Calculated properties

Task: estimate the vdW-DF-cx result for a sheet of WSSe (space group R3m) (1 layer) (remark: doubtful).
Answer: ionization potential (IP) 5.18 eV

Task: estimate the PBE result for the (0001) hexagonal Na3Sb surface (film 18.9 angstroms in thickness) (remark: doubtful: it includes the strain energy of another functional's geometry).
Answer: surface formation energy 0.25 J/m²

Task: estimate the HSE06 result for the (110) monoclinic NaBS2 surface (space group P2_1/c) (film 8.5 angstroms in thickness).
Answer: ionization potential (IP) 5.79 eV

Q: What does PET-OMAD-S+D3(BJ) (machine-learned potential) give for an atomically thin sheet of trigonal Pt4SeS7 (space group P3m1) (1 ML)?
A: The E_form is -0.31 eV atom⁻¹.

Q: What does SevenNet-l3i5 (machine-learned potential) give for monoclinic MgCdZn4O6 (space group Cm)?
A: The average volume per atom is 13.1 Å3/atom.

Q: What does PBEsol give for the (110) orthorhombic SnSiO4 surface (space group C222_1) (film 5.1 angstroms in thickness)?
A: The electron affinity is 5.53 eV.

Q: What does HSE06@PBE give for an atomically thin sheet of 1T-HfS2 (2-layer-thick film)?
A: The ionization potential (IP) is 6.86 eV.

Q: What does PET-OMat-S (machine-learned potential) give for a neutral Ge-site vacancy (VGe) (next to 1 Ge and 3 Si) in hexagonal Ge3Si (space group P6_3mc) (supercell of 32 atoms, under germanium-rich conditions)?
A: The formation energy E_f is 2.44 eV.

Q: What does LDA give for a neutral Ge vacancy (next to 4 Si) in GeSi2 (space group P3m1) (36-atom cell)?
A: The average displacement of first-nearest-neighbor atoms away from the defect site is -0.618 angstrom and the maximum change in position of a host atom is 2.405 angstrom.

Q: What does HSE06 give for a sheet of GeBi2Te4 (space group R-3m) (2 layers)?
A: The ionization potential (IP) is 5.24 eV.

Q: What does PBE give for monoclinic In3Ga4P5As2 (space group Cm)?
A: The G_Hill is 37.99 GPa, the Young's modulus (Voigt–Reuss–Hill average) is 95.03 GPa, the Poisson's ratio (Voigt–Reuss–Hill average) is 0.251 and the calculated Vickers hardness (empirical relation) is 5.737 GPa.

Task: estimate the r²SCAN result for AlBPN (space group P3m1) (remark: doubtful: it includes the strain energy of another functional's geometry).
Answer: energy of mixing ΔE_mix (reference states: AlBN2 and AlBP2, both in space group P3m1) -187.4 meV/atom